Calculated properties

With transition-state theory on ωB97M-V//PBE0-D3(BJ), we obtain for the gas-phase reaction AlMe2(NHiPr) → AlMe2(NH2) + propene (remark: not checked against measurements) a log10 k∞ (s⁻¹) at 200 °C of -20.4, a log10 k∞ (s⁻¹) at 300 °C of -14.5 and a log10 k∞ (s⁻¹) at 400 °C of -10.3.
Calculations on MoOCl4 adsorbed on 4H-SiC(0001) with 1 ML of H (one atop each surface Si) (0.98 nm² cell, gas at 10 Pa) with transition-state theory on rev-vdW-DF2//r²SCAN+rVV10 (remark: not checked against measurements; an electron probably moves on adsorption; on the hexagonally stacked one of this polytype's two terraces) yield a lg θeq for molecular adsorption at 250 °C, with no reactions considered of -9.7.
Calculations on a Zn atom (bonded to 4 O at 1.99 to 2.02 Å) in amorphous InGaZnO4 (defect-free, quenched sample 7) with r2SCAN (remark: such values missed their lab check; a learned potential made the glass) yield a nuclear quadrupole coupling constant C_Q of ⁶⁷Zn of 15.0 MHz and an EFG tensor asymmetry of 0.39.
Calculations on the reaction N2H4* → 2 NH2* on Ru(0001) precovered with 1.9 (EtCp) per nm² (1.59 nm² cell) with optB88-vdW//rev-vdW-DF2 (remark: not checked against measurements) yield a reaction energy with each species adsorbed separately of -1.86 eV.
With r2SCAN, we obtain for the wurtzite polymorph of Al0.75Sc0.25N with As substituting for 2.08 of every 100 anions (stress-free, one quasi-random Al36Sc12N47As cell, single domain) (remark: the same calculation in r2SCAN+rVV10 missed its lab check) a d33 of 12.7 pm/V, a d31 of -4.7 pm/V, a d15 of -2.3 pm/V and a film piezoelectric modulus d33,f under substrate clamping, along c of 8.23 pm/V.
Calculations on the gas-phase dissociation GeMe(CF3)⁻ → Ge(CF3)⁻ + CH3 with ωB97M-V//ωB97X-D3(BJ) (remark: not checked against measurements) yield an energy change on dissociation at 0 K of 2.49 eV.
Calculations on aqueous GeH2(GeH3)-OH (before any attack on the bond shown by the dash) with ωB97M-V/SMD//B3LYP-D4 yield a WBI of the Ge–O bond to the leaving group of 0.73, a net atomic charge of the germanium centre from intrinsic atomic orbitals of 0.71 e, an intrinsic atomic orbital (IAO) charge of the departing oxygen of -0.90 e, an ε_HOMO of -9.608 eV and an E_LUMO (possibly a diffuse state) of 1.107 eV.
With r²SCAN+rVV10, we obtain for the reaction O-H* + SiH3(NSi2H6) → O-SiH3* + disilazane (first ligand exchange) on hydroxylated HfO2 (monoclinic) (-111), 2.3 terminal + 2.3 bridging OH/nm^2 (1.31 nm² cell) (remark: a more strongly bound state lies off this path) a zero-point energy correction to the adsorption energy before reaction of 0.07 eV.
Calculations on a free-standing (010) film of 2 cation layers cut from antipolar orthorhombic (Pbca) ZrO2 (indexed on a 10.1 × 5.3 × 5.1 Å cell, bare) with HSE06 on r²SCAN+rVV10 geometries (remark: not checked against measurements; the film left that phase as it relaxed, and what it became depends on the search) yield a surface excess energy per unit area relative to the parent crystal, averaged over both sides of 1.135 J m-2, a relative energy with the bulk monoclinic (P21/c) phase set to zero of 962.2 meV per cation and an absolute vacuum-level difference between the two surfaces of 0.00 eV.
Calculations on t-HfO2:Lu (P42/nmc) with 12.5% Lu on the cation sublattice and 3.12% charge-compensating V_O on the O sublattice (stress-free, one quasi-random Hf28Lu4O62 cell) with LDA (remark: the same calculation in r2SCAN+rVV10 missed its lab check) yield a mean static k value at fixed strain of 36.9, a minimum principal value of the static relative permittivity tensor at fixed strain of 22.8, a median principal value of the static relative permittivity tensor, constant strain of 38.4 and an ε_max^S (static, largest principal value) of 49.6.
Calculations on an O atom (neighbours Ga at 1.92 Å (which has 4 O), Ga at 1.97 Å (4 O), In at 2.26 Å (4 O); 2.54 Å from the defect) at an O vacancy (charge +1; the missing O was bonded to 3 In and 1 Ga; nearest metals In at 1.9 Å, In at 2.1 Å, Ga at 2.4 Å, In at 2.6 Å and In at 3.8 Å) in a-InGaO (In:Ga = 1:1) with r2SCAN (remark: not checked against measurements; a learned potential made the glass; this form is never the stable one in HSE06) yield an A_iso(¹⁷O) of -52.6 MHz, a smallest-magnitude ¹⁷O A-tensor principal component of -42.2 MHz, a ¹⁷O HFC tensor principal value of intermediate magnitude of -42.3 MHz and a principal ¹⁷O hyperfine coupling constant of largest magnitude of -73.3 MHz.
With LAK on r²SCAN geometries, we obtain for an O atom (bonded to 3 Ga; 3.43 Å from the defect) at interstitial H (charge -1; as H on metal; nearest metals Zn at 1.6 Å, Ga at 1.8 Å, Ga at 2.7 Å, Ga at 3.4 Å and Ga at 3.4 Å) in amorphous phase of In-Ga-Zn-O with 1:4:1 cation stoichiometry (remark: such values missed their lab check; a learned potential made the glass; usually not the lowest form at this charge) an oxygen-17 quadrupolar coupling C_Q of 6.42 MHz.